Ca3 O6 Se1 (space group #148) was studied in r²SCAN, where its nearest neighbours (Se–O) equals 1.81 Å and its nearest neighbours (Ca–O) equals 2.29 Å.